{"compound": "YScAuAg", "space_group": "F-43m", "system": "(110) surface, 7.4 Å film", "method": "HISS", "calculated VBM–CBM gap [eV]": 0.00}
{"compound": "antimony oxysulfide", "space_group": "Cmc21, #36", "method": "AM05", "calculated VBM–CBM gap [eV]": 0.51}
{"compound": "HfTiVSe6", "space_group": "Cm, #8", "system": "ultrathin sheet, 2 layers thick", "method": "HISS", "calculated VBM–CBM gap [eV]": 0.00}
{"compound": "Ni5Al", "space_group": "Pmmn, #59", "method": "GGA-PBEsol", "calculated VBM–CBM gap [eV]": 0.00}
{"compound": "CaMgS2", "space_group": "Cmcm", "method": "HSE", "calculated VBM–CBM gap [eV]": 4.01}
{"compound": "WMo2S5Te", "space_group": "Cm", "system": "sheet, 1 layer", "method": "HSE06+D3(BJ)", "calculated VBM–CBM gap [eV]": 2.05}
{"compound": "B27 titanium monosilicide", "measured": "band gap 0 eV (metallic, no gap)", "method": "HSE12s+SOC", "calculated VBM–CBM gap [eV]": 0.00}
{"compound": "AuAg2Sn", "space_group": "I-4m2", "method": "HISS", "calculated VBM–CBM gap [eV]": 0.00}
{"compound": "AgGaP2S6", "space_group": "C2, #5", "method": "HSE06+D3", "calculated VBM–CBM gap [eV]": 2.16}
{"compound": "SrMg2As2", "space_group": "P-3m1, #164", "system": "(11-20) surface plane, thickness t = 17.6 Å", "method": "HSE", "calculated VBM–CBM gap [eV]": 1.95}
{"compound": "ZrIr2", "space_group": "Fd-3m, #227", "measured": "band gap 0 eV (Laves, a metal, no gap)", "method": "HSE", "calculated VBM–CBM gap [eV]": 0.00}
{"compound": "hexagonal close-packed yttrium", "measured": "band gap 0 eV (α, a metal, no gap)", "method": "HSE03", "calculated VBM–CBM gap [eV]": 0.00}
{"compound": "BaMn2Bi2", "space_group": "I4/mmm, #139", "system": "(101) surface plane, thickness t = 8.6 Å", "method": "HSEsol", "remark": "not the ground state", "calculated VBM–CBM gap [eV]": 0.00}
{"compound": "Ge2SbAsF10", "space_group": "P1, #1", "method": "HSE", "calculated VBM–CBM gap [eV]": 5.46}
{"compound": "MnPdTe2", "space_group": "R3m", "system": "sheet, 1 layer", "method": "r²SCAN", "calculated VBM–CBM gap [eV]": 0.00}
{"compound": "Rb4IrO4", "space_group": "C2/m, #12", "system": "(010) surface plane, thickness t = 6.5 Å", "method": "HSE", "remark": "doubtful: two programs disagree under PBEsol", "calculated VBM–CBM gap [eV]": 1.48}